Simulation summary

Calculations on Ba3 La3 Mg1 Te8 in R3̄m, No. 166 with r²SCAN+rVV10 yield an ε2 at 3 eV excluding the intraband (Drude) term of 5.6 and an ε2 at 5 eV excluding the intraband (Drude) term of 9.0. Calculations on Ca3 Ga1 Zn3 in C2/m, No. 12 with r2SCAN meta-GGA yield a density of states at the Fermi level of 0.57 per eV per atom. Calculations on C₁₀H₈CuN₁₀ in P2₁/c, No. 14 with HSE06 hybrid DFT yield a calculated direct gap Eg^dir of 3.65 eV. Calculations on Au1 La1 Zn2 in Cmcm, No. 63 with r2SCAN meta-GGA yield an unscreened free-carrier plasma energy ħω_p of 3.97 eV, a minimum principal-axis bare plasma energy ħω_p,min of 3.51 eV, an energy of the lowest plasmon mode of 12.43 eV, a localised surface plasmon Q factor (−ε1/ε2) for 633 nm light of 0.07, an αs (opaque sample) of 38 % and a daylight transmittance of a 10 nm film of 21 %. With r2SCAN meta-GGA, we obtain for Cs2Au3Tl in Pmma a perceptual lightness L* of 74, an a* (CIELAB colour) of 0.00, a CIELAB b* of 1 and a colour coordinate C* (CIELAB) of 1. With r²SCAN+U+rVV10, we obtain for F2 I2 Ni1 in Cmmm, No. 65 a dNN(Ni–F) of 1.81 Å and a dNN(Ni–I) of 2.78 Å. With r2SCAN meta-GGA, we obtain for Ca2 Cu3 Si4 Zn1 in P4̄m2, No. 115 a worst-axis resistivity scaling figure of merit ρ0 × λ of 21.3 ×10⁻¹⁶ Ω m². With r2SCAN meta-GGA, we obtain for Al5 Ga1 in Cmmm, No. 65 a Ga 4s orbital occupancy per atom of 1.1, a band center ε_4s − EF of occupied Ga states of -5.94 eV, a Ga 4p orbital occupancy per atom of 2.1, a band center ε_4p − EF of occupied Ga states of -4.42 eV, an Al 3p orbital occupancy per atom of 2.0 and a band center ε_3p − EF of occupied Al states of -4.66 eV. With r2SCAN meta-GGA, we obtain for F6 K1 Rb1 Ru1 in P312, No. 149 a dNN(Ru–F) of 1.93 Å, a dNN(K–F) of 2.60 Å and a dNN(Rb–F) of 2.84 Å. Calculations on Pb2InAlS5 in Cmc21 with r2SCAN meta-GGA yield a Vzz(In) of 3.23 ×10²¹ V/m², an indium electric field gradient (EFG) asymmetry parameter of 0.73, a modulus of the indium nuclear quadrupole coupling e²Qq/h of 60.3 MHz, a highest pure quadrupole resonance frequency of indium of 9.61 MHz, a Vzz(Al) of -1.32 ×10²¹ V/m² and an aluminum electric field gradient (EFG) asymmetry parameter of 0.53. With r²SCAN+rVV10, we obtain for Br1 Cl5 Rb6 in C2/m, No. 12 a convex hull distance ΔE_hull of 7 meV per atom, an atomization energy per atom of 3.31 eV/atom and a density of 2.97 g/cc. Calculations on As1 Pd1 Sn1 in F4̄3m, No. 216 with r2SCAN meta-GGA yield a dNN(Pd–As) of 2.73 Å and a dNN(Pd–Sn) of 2.73 Å.